We ran r2SCAN meta-GGA on an O atom (bonded to 3 In and 1 Zn; to 3 In without the defect; 3.64 Å from the defect) at interstitial H (charge +1; as a hydroxyl; nearest metals Zn at 2.6 Å, In at 2.7 Å, In at 2.8 Å, Ga at 3.2 Å and Ga at 3.2 Å) in low-density amorphous InGaZnO4 (5.53 g/cm³) (remark: not checked against measurements; a learned potential made the glass; includes a lasting rearrangement of the glass; without the cell's charged background, about 0.2 eV higher per unit of positive charge; with the core hole its sign may differ) and found that its O 1s binding energy shift in the initial-state approximation, relative to the O mean in the pristine film is -0.49 eV and its initial-state oxygen 1s core-electron binding energy minus that of the same atom without the defect is 0.27 eV.